Simulation summary

r2SCAN meta-GGA gives Bi2Ba3O7 (I4/mmm, no. 139) a n(Ba 5p) per atom summed over filled states of 5.9, a centroid of the occupied Ba 5p PDOS (E_F = 0) of -12.84 eV, a n(Bi 6s) per atom summed over filled states of 1.4, a centroid of the occupied Bi 6s PDOS (E_F = 0) of -9.10 eV, a n(Bi 6p) per atom summed over filled states of 1.2 and a centroid of the occupied Bi 6p PDOS (E_F = 0) of -5.25 eV.
r2SCAN meta-GGA predicts that CoCeGeH (P4/nmm, no. 129) has a n(Ge 4s) per atom summed over filled states of 1.4, a centroid of the occupied Ge 4s PDOS (E_F = 0) of -8.92 eV, a n(Ge 4p) per atom summed over filled states of 3.0, a centroid of the occupied Ge 4p PDOS (E_F = 0) of -2.86 eV, a n(H 1s) per atom summed over filled states of 1.1 and a centroid of the occupied H 1s PDOS (E_F = 0) of -4.29 eV.
r2SCAN meta-GGA gives AlGa5Sc (P4/mmm, no. 123) a n(Al 3p) per atom summed over filled states of 2.1 and a centroid of the occupied Al 3p PDOS (E_F = 0) of -5.42 eV.
r2SCAN+rVV10 predicts that C3H16N6O2S3 (C2/c) has a n(C 2p) per atom summed over filled states of 1.9, a normalized first moment of the occupied C 2p projected density of states about the VBM of -6.06 eV, a n(H 1s) per atom summed over filled states of 0.5, a normalized first moment of the occupied H 1s projected density of states about the VBM of -7.94 eV, a n(O 2p) per atom summed over filled states of 5.0 and a normalized first moment of the occupied O 2p projected density of states about the VBM of -4.70 eV.
r2SCAN meta-GGA gives Lu5Ru2O12 (C2/m) a n(Lu 5d) per atom summed over filled states of 1.2, a normalized first moment of the occupied Lu 5d projected density of states about the VBM of -3.68 eV, a n(Lu 4f) per atom summed over filled states of 14, a normalized first moment of the occupied Lu 4f projected density of states about the VBM of -2.73 eV, a n(Ru 4d) per atom summed over filled states of 5.8 and a normalized first moment of the occupied Ru 4d projected density of states about the VBM of -4.61 eV.
r2SCAN meta-GGA gives Ag2CoLa6N (P21/c, no. 14) a n(Ag 4d) per atom summed over filled states of 9.7, a centroid of the occupied Ag 4d PDOS (E_F = 0) of -5.15 eV, a n(N 2p) per atom summed over filled states of 3.9 and a centroid of the occupied N 2p PDOS (E_F = 0) of -3.11 eV.
r2SCAN meta-GGA predicts that Ti2TaNi2Al5 (P4/mbm) has a n(Ti 3d) per atom summed over filled states of 2.8, a centroid of the occupied Ti 3d PDOS (E_F = 0) of -1.99 eV, a n(Ta 5d) per atom summed over filled states of 4.4, a centroid of the occupied Ta 5d PDOS (E_F = 0) of -2.35 eV, a n(Ni 3d) per atom summed over filled states of 8.9 and a centroid of the occupied Ni 3d PDOS (E_F = 0) of -2.82 eV.
r2SCAN meta-GGA gives Ir2MnW (P4/mmm, no. 123) a n(W 5d) per atom summed over filled states of 4.9, a centroid of the occupied W 5d PDOS (E_F = 0) of -3.64 eV, a n(Mn 3d) per atom summed over filled states of 5.7, a centroid of the occupied Mn 3d PDOS (E_F = 0) of -2.61 eV, a n(Ir 5d) per atom summed over filled states of 7.9 and a centroid of the occupied Ir 5d PDOS (E_F = 0) of -3.83 eV.
r2SCAN meta-GGA gives Ti3Hf2As2 (C2/m, no. 12) a n(Hf 5d) per atom summed over filled states of 3.2, a centroid of the occupied Hf 5d PDOS (E_F = 0) of -1.95 eV, a n(Ti 3d) per atom summed over filled states of 3.0, a centroid of the occupied Ti 3d PDOS (E_F = 0) of -1.53 eV, a n(As 4s) per atom summed over filled states of 1.5 and a centroid of the occupied As 4s PDOS (E_F = 0) of -12.21 eV.
r2SCAN meta-GGA gives PuMnLi2Se4 (P2/m, no. 10) a n(Mn 3d) per atom summed over filled states of 5.3, a centroid of the occupied Mn 3d PDOS (E_F = 0) of -3.25 eV, a n(Pu 6d) per atom summed over filled states of 2.4, a n(Pu 5f) per atom summed over filled states of 5.1, a centroid of the occupied Pu 5f PDOS (E_F = 0) of -1.62 eV and a n(Se 4p) per atom summed over filled states of 4.8.
r2SCAN+U gives AcCo3Tl2F12 (R-3, no. 148) a n(Tl 6s) per atom summed over filled states of 1.8, a centroid of the occupied Tl 6s PDOS (E_F = 0) of -2.41 eV, a n(Tl 6p) per atom summed over filled states of 0.4, a centroid of the occupied Tl 6p PDOS (E_F = 0) of -3.56 eV, a n(Co 3d) per atom summed over filled states of 6.9 and a centroid of the occupied Co 3d PDOS (E_F = 0) of -3.52 eV.
r2SCAN meta-GGA predicts that Pd3TaTi2 (Cmmm, no. 65) has a n(Ti 3d) per atom summed over filled states of 2.8, a centroid of the occupied Ti 3d PDOS (E_F = 0) of -1.74 eV, a n(Ta 5d) per atom summed over filled states of 4.0, a centroid of the occupied Ta 5d PDOS (E_F = 0) of -2.30 eV, a n(Pd 4d) per atom summed over filled states of 9.2 and a centroid of the occupied Pd 4d PDOS (E_F = 0) of -3.89 eV.
r2SCAN meta-GGA predicts that GaFe6Si (P4/mmm, no. 123) has a n(Fe 3d) per atom summed over filled states of 6.8, a centroid of the occupied Fe 3d PDOS (E_F = 0) of -2.83 eV, a n(Ga 4s) per atom summed over filled states of 1.3, a centroid of the occupied Ga 4s PDOS (E_F = 0) of -7.78 eV, a n(Ga 4p) per atom summed over filled states of 2.7 and a centroid of the occupied Ga 4p PDOS (E_F = 0) of -4.13 eV.
r2SCAN meta-GGA predicts that Pt4NiBa2Ge3 (P-4m2, no. 115) has a n(Ba 5p) per atom summed over filled states of 6.0, a centroid of the occupied Ba 5p PDOS (E_F = 0) of -13.10 eV, a n(Ni 3d) per atom summed over filled states of 8.8, a centroid of the occupied Ni 3d PDOS (E_F = 0) of -1.63 eV, a n(Pt 5d) per atom summed over filled states of 9.1 and a centroid of the occupied Pt 5d PDOS (E_F = 0) of -3.45 eV.
r2SCAN meta-GGA predicts that ZrCoPt2 (P4/mmm) has a n(Zr 4d) per atom summed over filled states of 3.0, a centroid of the occupied Zr 4d PDOS (E_F = 0) of -3.60 eV, a n(Co 3d) per atom summed over filled states of 7.8, a centroid of the occupied Co 3d PDOS (E_F = 0) of -2.15 eV, a n(Pt 5d) per atom summed over filled states of 8.9 and a centroid of the occupied Pt 5d PDOS (E_F = 0) of -4.16 eV.
r2SCAN meta-GGA predicts that CuRh2Mg (C2/m, no. 12) has a n(Rh 4d) per atom summed over filled states of 8.5, a centroid of the occupied Rh 4d PDOS (E_F = 0) of -2.31 eV, a n(Cu 3d) per atom summed over filled states of 9.8 and a centroid of the occupied Cu 3d PDOS (E_F = 0) of -2.73 eV.
r2SCAN meta-GGA predicts that Ga2CuSc3 (P-3m1, no. 164) has a n(Ga 4p) per atom summed over filled states of 2.7 and a centroid of the occupied Ga 4p PDOS (E_F = 0) of -2.40 eV.
r2SCAN meta-GGA predicts that Al2Pt3Sr3 (Pnma, no. 62) has a n(Pt 5d) per atom summed over filled states of 9.3, a centroid of the occupied Pt 5d PDOS (E_F = 0) of -3.16 eV, a n(Al 3p) per atom summed over filled states of 2.4 and a centroid of the occupied Al 3p PDOS (E_F = 0) of -2.80 eV.
r2SCAN+U gives Mn2CuRb3Cl9 (C2/m, no. 12) a n(Cl 3p) per atom summed over filled states of 5.7 and a normalized first moment of the occupied Cl 3p projected density of states about the VBM of -2.23 eV.
r2SCAN meta-GGA predicts that SnZrHf2 (P4/mmm, no. 123) has a n(Hf 5d) per atom summed over filled states of 3.0, a centroid of the occupied Hf 5d PDOS (E_F = 0) of -1.76 eV, a n(Zr 4d) per atom summed over filled states of 3.2, a centroid of the occupied Zr 4d PDOS (E_F = 0) of -1.69 eV, a n(Sn 5s) per atom summed over filled states of 1.2 and a centroid of the occupied Sn 5s PDOS (E_F = 0) of -8.45 eV.
r2SCAN+rVV10 gives PdTe2Se4I2 (P-1, no. 2) a n(Pd 4d) per atom summed over filled states of 9.2, a normalized first moment of the occupied Pd 4d projected density of states about the VBM of -2.45 eV, a n(Te 5s) per atom summed over filled states of 1.9, a normalized first moment of the occupied Te 5s projected density of states about the VBM of -11.36 eV, a n(Te 5p) per atom summed over filled states of 3.6 and a normalized first moment of the occupied Te 5p projected density of states about the VBM of -3.49 eV.
r2SCAN+rVV10 gives ReS2O9Cl (P-1) a n(Re 5d) per atom summed over filled states of 4.0, a normalized first moment of the occupied Re 5d projected density of states about the VBM of -4.52 eV, a n(S 3p) per atom summed over filled states of 1.4, a normalized first moment of the occupied S 3p projected density of states about the VBM of -6.14 eV, a n(Cl 3p) per atom summed over filled states of 5.1 and a normalized first moment of the occupied Cl 3p projected density of states about the VBM of -1.33 eV.
r2SCAN meta-GGA gives Ru3V2Ge (Cmmm, no. 65) a n(V 3d) per atom summed over filled states of 3.7, a centroid of the occupied V 3d PDOS (E_F = 0) of -2.64 eV, a n(Ru 4d) per atom summed over filled states of 7.4, a centroid of the occupied Ru 4d PDOS (E_F = 0) of -3.40 eV, a n(Ge 4s) per atom summed over filled states of 1.3 and a centroid of the occupied Ge 4s PDOS (E_F = 0) of -10.38 eV.
r2SCAN+rVV10 predicts that C16H18Cl2N2OZn (P-1, no. 2) has a n(N 2p) per atom summed over filled states of 3.6, a normalized first moment of the occupied N 2p projected density of states about the VBM of -5.17 eV, a n(H 1s) per atom summed over filled states of 0.7, a normalized first moment of the occupied H 1s projected density of states about the VBM of -5.33 eV, a n(Zn 3d) per atom summed over filled states of 10 and a normalized first moment of the occupied Zn 3d projected density of states about the VBM of -5.57 eV.